Q: What does PBE0-D3(BJ) on r²SCAN+rVV10 geometries give for the reaction Si-Si + HF → Si-F + H-Si of one molecule with one Si-Si bond in SiOₓ (amorphous, x = 1.75, cell formula Si₄₀O₇₀) (at one representative 2.32 Å bond, attacked Si coordinated to 3 O and 1 Si, leaving Si coordinated to 2 O and 2 Si at 106°, 106° and 117° to that bond) (remark: not checked against measurements; the glass is a bond-switching model)?
A: The reactant complex energy with respect to the isolated molecule and the empty glass is 0.09 eV.

Q: What does PBE0-D3(BJ) on r²SCAN+rVV10 geometries give for the reaction Si-O + NH3 → Si-NH2 + H-O of one molecule with one Si-O bond in Si₄O₅N₂ glass (single typical site: bond length 1.61 Å, Si under attack with 3 O and 1 N neighbors, departing O with 2 Si neighbors and a bond angle of 149°) (remark: not checked against measurements; a learned potential made the glass)?
A: The reactant complex energy with respect to the isolated molecule and the empty glass is 0.26 eV.

Q: What does PBE0-D3(BJ) on r²SCAN+rVV10 geometries give for the reaction P-O + HCl → P-Cl + H-O of one molecule with one P-O bond in phosphosilicate glass with one P to eight Si (modelled as Si32P4O74) (at one 1.58 Å bond picked for a low transition state, with the attacked P bonded to 4 O, and the leaving O to 1 P and 1 Si at an angle of 137° to the bond) (remark: not checked against measurements; the glass is a bond-switching model)?
A: The reactant complex energy with respect to the isolated molecule and the empty glass is -0.20 eV.

Q: What does PBE0-D3(BJ) on r²SCAN+rVV10 geometries give for the reaction Si-O + HCl → Si-Cl + H-O of one molecule with one Si-O bond in amorphous Si₃₆O₇₅H₆ cell representing SiO₂ with one OH per six silicon atoms (for one 1.61 Å Si–O bond chosen for its low-energy transition state, attacked Si coordinated by 4 O, leaving O by 2 Si, Si–O–Si angle 140°) (remark: not checked against measurements; the glass is a bond-switching model)?
A: The reactant complex energy with respect to the isolated molecule and the empty glass is -0.46 eV.

Task: estimate the PBE0-D3(BJ) on r²SCAN+rVV10 geometries result for the reaction Si-F + H2 → Si-H + HF of one molecule with one Si-F bond in FSG dielectric (SiOF) with [F] = 7 at.% (Si₃₆F₈O₆₈) (one bond (r = 1.59 Å) selected for low ETS, attacked Si with r(Si–F) = 1.59 Å and r(Si–O) = 1.60/1.60/1.62 Å, leaving F CN = 1 (Si)) (remark: not checked against measurements; the glass is a bond-switching model).
Answer: reactant complex energy with respect to the isolated molecule and the empty glass -0.14 eV

Q: What does PBE0-D3(BJ) on r²SCAN+rVV10 geometries give for the reaction Si-Si + HCl → Si-Cl + H-Si of one molecule with one Si-Si bond in hydrogenated amorphous silicon carbide (SiC:H) with 42% H (modelled as Si40C44H60) (at one 2.39 Å bond picked as typical, with the attacked Si bonded to 1 H, 2 C and 1 Si, and the leaving Si to 2 C and 2 Si at angles of 95°, 115° and 130° to the bond) (remark: not checked against measurements; the glass is a bond-switching model)?
A: The reactant complex energy with respect to the isolated molecule and the empty glass is 0.29 eV.

Task: estimate the rev-vdW-DF2 on r²SCAN+rVV10 geometries result for the reaction B-N + H2 → B-H + H-N of one molecule with one B-N bond in amorphous sp² network of BN (single reaction site chosen for low ETS and low E_product, 1.51 Å bond, first shell of attacked B: 3 N, of leaving N: 3 B, θ at N = 105° and 135° relative to the bond) (remark: not checked against measurements; the glass is a bond-switching model).
Answer: reactant complex energy with respect to the isolated molecule and the empty glass 0.13 eV

Q: What does PBE0-D3(BJ) on r²SCAN+rVV10 geometries give for the reaction Si-C + H2O → Si-OH + H-C of one molecule with one Si-C bond in amorphous Si-O-C network in which 9% of the atoms are C and none are H (model stoichiometry Si₄₂C₁₀O₆₄) (one typical bond, r(Si–C) = 1.89 Å, CN(attacked Si) = 2 O + 2 C, CN(leaving C) = 4 Si, θ at C = 84°, 103°, 112° relative to the bond) (remark: not checked against measurements; the glass is a bond-switching model)?
A: The reactant complex energy with respect to the isolated molecule and the empty glass is 0.13 eV.

Q: What does rev-vdW-DF2 on r²SCAN+rVV10 geometries give for the reaction Si-O + HF → Si-F + H-O of one molecule with one Si-O bond in SiOₓ (amorphous, x = 1.5, cell formula Si₄₄O₆₆) (a single typical 1.64 Å bond between the attacked Si (bound to 4 O) and the leaving O (bound to 2 Si, bond angle 124°)) (remark: not checked against measurements; the glass is a bond-switching model)?
A: The reactant complex energy with respect to the isolated molecule and the empty glass is -0.46 eV.

Task: estimate the rev-vdW-DF2 on r²SCAN+rVV10 geometries result for the reaction B-O + H2 → B-H + H-O of one molecule with one B-O bond in borophosphosilicate glass with three B and two P to 14 Si (modelled as Si28B6P4O75) (at one 1.37 Å bond picked as typical, with the attacked B bonded to 3 O, and the leaving O to 1 B and 1 Si at an angle of 138° to the bond) (remark: not checked against measurements; the glass is a bond-switching model).
Answer: reactant complex energy with respect to the isolated molecule and the empty glass -0.06 eV

Task: estimate the r²SCAN+rVV10 result for the reaction B-N + NH3 → B-NH2 + H-N of one molecule with one B-N bond in amorphous Si₂₈B₂₄N₅₄C₈H₁₀ cell representing SiBCN with 8 at.% H (cleaving one typical 1.45 Å bond, attacked B center with 2 N and 1 C ligands, leaving N linked to 1 B and 2 Si, angles to the bond at the leaving atom 104° and 116°) (remark: not checked against measurements; the glass is a bond-switching model; other bonds change too; this glass's gap and easiest reactions may be those of defects).
Answer: reactant complex energy with respect to the isolated molecule and the empty glass -1.31 eV

Q: What does rev-vdW-DF2 on r²SCAN+rVV10 geometries give for the reaction Si-O + HF → Si-F + H-O of one molecule with one Si-O bond in MgSiO₃ glass (at a representative 1.61 Å Si–O bond, with the attacked Si coordinated by 4 O, and the leaving O by 2 Si and 1 Mg at 126° and 130° to that bond) (remark: not checked against measurements; a learned potential made the glass; other bonds change too; the search is unsure in glasses with a metal)?
A: The reactant complex energy with respect to the isolated molecule and the empty glass is -0.04 eV.

Q: What does r²SCAN+rVV10 give for the reaction Si-O + H2 → Si-H + H-O of one molecule with one Si-O bond in organosilicate glass (SiCOH) with two methyl groups to three Si (modelled as Si27C18O45H54) (at one 1.64 Å bond picked as typical, with the attacked Si bonded to 3 O and 1 C, and the leaving O to 2 Si at an angle of 138° to the bond) (remark: not checked against measurements; the glass is a bond-switching model)?
A: The reactant complex energy with respect to the isolated molecule and the empty glass is -0.06 eV.

Q: What does rev-vdW-DF2 on r²SCAN+rVV10 geometries give for the reaction Si-O + H2O → Si-OH + H-O of one molecule with one Si-O bond in Hf₂Si₂O₅N₂ glass (single site chosen for low TS energy: bond length 1.64 Å, attacked Si bound to 3 O and 1 N, leaving O bound to 1 Si and 2 Hf at 90° and 138° to the reacting bond) (remark: not checked against measurements; a learned potential made the glass; other bonds change too; the search is unsure in glasses with a metal)?
A: The reactant complex energy with respect to the isolated molecule and the empty glass is -0.77 eV.

Task: estimate the r²SCAN on r²SCAN+rVV10 geometries result for the reaction Si-N + HF → Si-F + H-N of one molecule with one Si-N bond in amorphous Si₄₀O₄₀N₁₈C₁₀H₁₄ cell representing SiOCN with 11 at.% H (reaction at one 1.75 Å bond selected for a low product state, where the attacked Si has 2 O and 2 N ligands and the departing N binds 3 Si at 125° and 126° to that bond) (remark: not checked against measurements; the glass is a bond-switching model).
Answer: reactant complex energy with respect to the isolated molecule and the empty glass -0.34 eV

Q: What does r²SCAN on r²SCAN+rVV10 geometries give for the reaction Si-O + H2O → Si-OH + H-O of one molecule with one Si-O bond in densified amorphous SiO2 (at one 1.64 Å bond picked for a low product, with the attacked Si bonded to 4 O, and the leaving O to 2 Si at an angle of 123° to the bond) (remark: not checked against measurements; the glass is a bond-switching model)?
A: The reactant complex energy with respect to the isolated molecule and the empty glass is 0.15 eV.

Task: estimate the r²SCAN+rVV10 result for the reaction Si-O + H2 → Si-H + H-O of one molecule with one Si-O bond in HfSiO₄ glass (a single typical 1.61 Å bond between the attacked Si (bound to 4 O) and the leaving O (bound to 2 Si, bond angle 136°)) (remark: not checked against measurements; a learned potential made the glass; the search is unsure in glasses with a metal).
Answer: reactant complex energy with respect to the isolated molecule and the empty glass -0.04 eV

Task: estimate the rev-vdW-DF2 on r²SCAN+rVV10 geometries result for the reaction Si-H + H2O → Si-OH + H2 of one molecule with one Si-H bond in a-Si:H supercell of composition H₁₂Si₁₀₈ (hydrogen atomic fraction 10%) (at one 1.5 Å bond picked as typical, with the attacked Si bonded to 2 H and 2 Si, and the leaving H to 1 Si) (remark: not checked against measurements; a learned potential made the glass; some cells of the glass have a lower form).
Answer: reactant complex energy with respect to the isolated molecule and the empty glass 0.08 eV

Q: What does r²SCAN on r²SCAN+rVV10 geometries give for the reaction Si-O + H2O → Si-OH + H-O of one molecule with one Si-O bond in Zn₂SiO₄ glass (at a representative 1.62 Å Si–O bond, with the attacked Si coordinated by 4 O, and the leaving O by 1 Si and 2 Zn at 120° and 141° to that bond) (remark: not checked against measurements; a learned potential made the glass; other bonds change too; the search is unsure in glasses with a metal)?
A: The reactant complex energy with respect to the isolated molecule and the empty glass is 0.38 eV.

Task: estimate the PBE0-D3(BJ) on r²SCAN+rVV10 geometries result for the reaction Si-O + HBr → Si-Br + H-O of one molecule with one Si-O bond in Si₂N₂O glass (at one 1.63 Å bond selected for low transition-state and product energies, attacked Si coordinated by 3 O and 1 N, leaving O by 2 Si, Si–O–Si angle 120°) (remark: not checked against measurements; a learned potential made the glass).
Answer: reactant complex energy with respect to the isolated molecule and the empty glass 0.13 eV

Task: estimate the r²SCAN+rVV10 result for the reaction Si-C + HF → Si-F + H-C of one molecule with one Si-C bond in amorphous organosilicate dielectric (SiCOH) with a CH₂ bridge fraction of 0.25 (model composition Si₃₂C₁₆O₄₈H₃₂) (one representative site, d(Si–C) = 1.86 Å, attacked Si bound to 2 O + 2 C, leaving C to 2 H + 2 Si, ∠Si–C–X = 108°, 110°, 118°) (remark: not checked against measurements; the glass is a bond-switching model).
Answer: reactant complex energy with respect to the isolated molecule and the empty glass -0.55 eV

Task: estimate the rev-vdW-DF2 on r²SCAN+rVV10 geometries result for the reaction Si-N + H2 → Si-H + H-N of one molecule with one Si-N bond in a-SiCN:H with 39 at.% H (modeled as Si₃₆N₂₂C₂₈H₅₄) (at one 1.77 Å bond picked for a low product, with the attacked Si bonded to 1 H, 1 N and 2 C, and the leaving N to 1 H and 2 Si at angles of 114° and 121° to the bond) (remark: not checked against measurements; the glass is a bond-switching model).
Answer: reactant complex energy with respect to the isolated molecule and the empty glass -0.12 eV

Q: What does r²SCAN on r²SCAN+rVV10 geometries give for the reaction Si-O + H2O → Si-OH + H-O of one molecule with one Si-O bond in ZrSiO₄ glass (at one 1.64 Å bond between the attacked Si (bonded to 4 O) and the leaving O (bonded to 1 Si and 2 Zr, at 100° and 137° to the bond), selected for its low transition state) (remark: not checked against measurements; a learned potential made the glass; other bonds change too; the search is unsure in glasses with a metal)?
A: The reactant complex energy with respect to the isolated molecule and the empty glass is -0.95 eV.

Task: estimate the r²SCAN on r²SCAN+rVV10 geometries result for the reaction Si-N + NH3 → Si-NH2 + H-N of one molecule with one Si-N bond in Si₄₄N₆₂H₂₆ supercell representing amorphous SiN:H with 20 at% H (one representative bond, d(Si–N) = 1.72 Å, forming ∠Si–N–Si = 123° and 147°, attacked Si bound to 4 N, leaving N to 3 Si) (remark: not checked against measurements; the glass is a bond-switching model).
Answer: reactant complex energy with respect to the isolated molecule and the empty glass 0.03 eV

Task: estimate the PBE0-D3(BJ) on r²SCAN+rVV10 geometries result for the reaction Si-CH3 + NH3 → Si-NH2 + CH4 of one molecule with one Si-CH3 bond in amorphous carbon-doped silicon oxide (SiCOH) with a methyl/Si molar ratio of unity (represented by Si₂₂C₂₂O₃₃H₆₆) (one representative site, d(Si–C) = 1.84 Å, attacked Si bound to 3 O + 1 C, leaving C to 3 H + 1 Si, ∠Si–C–X = 109°, 111°, 113°) (remark: not checked against measurements; the glass is a bond-switching model; other bonds change too).
Answer: reactant complex energy with respect to the isolated molecule and the empty glass 0.38 eV

Task: estimate the PBE0-D3(BJ) on r²SCAN+rVV10 geometries result for the reaction Si-H + HF → Si-F + H2 of one molecule with one Si-H bond in silicon-rich hydrogenated amorphous silicon nitride (SiN:H) with 13% H (modelled as Si52N56H16) (at one 1.48 Å bond picked as typical, with the attacked Si bonded to 1 H and 3 N, and the leaving H to 1 Si) (remark: not checked against measurements; the glass is a bond-switching model).
Answer: reactant complex energy with respect to the isolated molecule and the empty glass -0.41 eV

Task: estimate the rev-vdW-DF2 on r²SCAN+rVV10 geometries result for the reaction Al-O + H2O → Al-OH + H-O of one molecule with one Al-O bond in Al₂O₃ glass (one representative bond, d(Al–O) = 1.78 Å, forming ∠Al–O–Al = 129° and 136°, attacked Al bound to 5 O, leaving O to 3 Al) (remark: not checked against measurements; a learned potential made the glass; other bonds change too; the search is unsure in glasses with a metal).
Answer: reactant complex energy with respect to the isolated molecule and the empty glass 0.17 eV

Q: What does rev-vdW-DF2 on r²SCAN+rVV10 geometries give for the reaction Ta-N + H2O → Ta-OH + H-N of one molecule with one Ta-N bond in Ta₃N₅ glass (for one 2.06 Å Ta–N bond chosen for its low-energy transition state, attacked Ta coordinated by 6 N, leaving N by 3 Ta, Ta–N–Ta angles 103° and 119° to that bond) (remark: not checked against measurements; a learned potential made the glass; other bonds change too; the search is unsure in glasses with a metal)?
A: The reactant complex energy with respect to the isolated molecule and the empty glass is -0.56 eV.

Q: What does r²SCAN+rVV10 give for the reaction Si-CH3 + H2 → Si-H + CH4 of one molecule with one Si-CH3 bond in low-k organosilicate glass (SiCOH) with a 1:3 CH3:Si ratio (Si₃₀C₁₀O₅₅H₃₀ supercell) (one representative site, d(Si–C) = 1.83 Å, attacked Si bound to 3 O + 1 C, leaving C to 3 H + 1 Si, ∠Si–C–X = 110°, 111°, 112°) (remark: not checked against measurements; the glass is a bond-switching model)?
A: The reactant complex energy with respect to the isolated molecule and the empty glass is -0.01 eV.

Q: What does r²SCAN on r²SCAN+rVV10 geometries give for the reaction Si-O + HF → Si-F + H-O of one molecule with one Si-O bond in amorphous Al2SiO5 (at one 1.7 Å bond picked as typical, with the attacked Si bonded to 4 O, and the leaving O to 2 Si and 1 Al at angles of 92° and 139° to the bond) (remark: not checked against measurements; a learned potential made the glass; other bonds change too; the search is unsure in glasses with a metal; includes a lasting rearrangement of the glass)?
A: The reactant complex energy with respect to the isolated molecule and the empty glass is -0.17 eV.

Task: estimate the PBE0-D3(BJ) on r²SCAN+rVV10 geometries result for the reaction Zr-O + NH3 → Zr-NH2 + H-O of one molecule with one Zr-O bond in ZrO₂ glass (one representative bond, d(Zr–O) = 2.02 Å, forming ∠Zr–O–Zr = 107° and 145°, attacked Zr bound to 7 O, leaving O to 3 Zr) (remark: not checked against measurements; a learned potential made the glass; other bonds change too; the search is unsure in glasses with a metal).
Answer: reactant complex energy with respect to the isolated molecule and the empty glass 1.63 eV

Q: What does r²SCAN on r²SCAN+rVV10 geometries give for the reaction Sr-O + H2O → Sr-OH + H-O of one molecule with one Sr-O bond in SrTiO₃ glass (one representative site: d(Sr–O) = 2.65 Å, attacked Sr neighbors 7 O, leaving O neighbors 1 Ti + 3 Sr, ∠Sr–O–X = 101°, 116°, 125° from this bond) (remark: not checked against measurements; a learned potential made the glass; other bonds change too; the search is unsure in glasses with a metal)?
A: The reactant complex energy with respect to the isolated molecule and the empty glass is 0.29 eV.